First-principles data

Calculations on the second transition state in the aqueous cleavage of the Ge-O bond of Ge(OH)3-OSiH3 (a cluster model of SiGe's oxide) by HF (1 further explicit water, etchant at 1 mol/L, associative path; at this point: 2 H transfers) with ωB97M-V/SMD//B3LYP-D4 yield a Wiberg bond index (WBI) for the Ge-O bond to the departing group of 0.56, a partial charge on the central Ge from IAO population analysis of 1.77 e and a leaving O atom charge (IAO) of -0.99 e.
With ωB97M-V/SMD//B3LYP-D4, we obtain for the third intermediate in the aqueous cleavage of the Ge-O bond of GeF3-OSi(OH)3 (a cluster model of a silicate of Ge) by F⁻ (3 further explicit waters, etchant at 1 mol/L, associative path; at this point: adduct) a Wiberg bond index (WBI) for the Ge-O bond to the departing group of 0.35, a partial charge on the central Ge from IAO population analysis of 1.84 e and a leaving O atom charge (IAO) of -0.84 e.
Calculations on the first intermediate along the aqueous acid-hydrolysis pathway, with H$_3$O⁺, for the Ge-O bond of Ge(OGeH$_3$)(OH)$_2$-OGeH$_3$ (GeO$_2$ cluster) (3 further explicit waters, etchant at 1 mol/L, associative path; at this point: adduct) with ωB97M-V/SMD//B3LYP-D4 yield a Wiberg bond index (WBI) for the Ge-O bond to the departing group of 0.45, a partial charge on the central Ge from IAO population analysis of 1.73 e and a leaving O atom charge (IAO) of -0.77 e.
Calculations on the first transition state in the aqueous cleavage of the Ge-O bond of Ge(OH)F2-OSiH3 (a cluster model of SiGe's oxide) by HF (3 further explicit waters, etchant at 1 mol/L, associative path; at this point: Ge-F forms and 2 H transfers) with ωB97M-V/SMD//B3LYP-D4 yield a Wiberg bond index (WBI) for the Ge-O bond to the departing group of 0.75, a partial charge on the central Ge from IAO population analysis of 1.88 e, a leaving O atom charge (IAO) of -0.96 e and a Ge-F WBO (bond being formed) of 0.14.
Calculations on the second transition state in the aqueous cleavage of the Ge-O bond of GeH3-OH by OH⁻ (3 further explicit waters, etchant at 1 mol/L, associative path; at this point: Ge-O breaks and H transfer) with ωB97M-V/SMD//B3LYP-D4 yield a Wiberg bond index (WBI) for the Ge-O bond to the departing group of 0.24, a partial charge on the central Ge from IAO population analysis of 0.79 e and a leaving O atom charge (IAO) of -0.85 e.
With ωB97M-V/SMD//B3LYP-D4, we obtain for the second saddle point on the path by which F⁻ cleaves the Ge–O bond of the GeO$_2$ model compound Ge(OGeH$_3$)$_2$(OH)-OGeH$_3$ in water (3 further explicit waters, etchant at 1 mol/L, associative path; at this point: 2 H transfers) a Wiberg bond index (WBI) for the Ge-O bond to the departing group of 0.75, a partial charge on the central Ge from IAO population analysis of 1.70 e and a leaving O atom charge (IAO) of -0.95 e.
With ωB97M-V/SMD//B3LYP-D4, we obtain for the intermediate in the aqueous cleavage of the Ge-O bond of Ge(GeH3)3-OGeH3 (a cluster model of germanium's native oxide) by F⁻ (3 further explicit waters, etchant at 1 mol/L, associative path; at this point: adduct) a Wiberg bond index (WBI) for the Ge-O bond to the departing group of 0.54, a partial charge on the central Ge from IAO population analysis of 0.46 e, a leaving O atom charge (IAO) of -0.91 e and a Wiberg bond order (WBO) of the new germanium–fluorine bond of 0.18.
Calculations on the second transition state in the aqueous cleavage of the Ge-O bond of Ge(GeH3)3-OH (a cluster model of germanium) by acid hydrolysis with H3O⁺ (3 further explicit waters, etchant at 1 mol/L, associative path; at this point: Ge-O breaks and H transfer) with ωB97M-V/SMD//B3LYP-D4 (remark: the vibrations don't confirm a saddle) yield a Wiberg bond index (WBI) for the Ge-O bond to the departing group of 0.08, a partial charge on the central Ge from IAO population analysis of 0.40 e and a leaving O atom charge (IAO) of -0.76 e.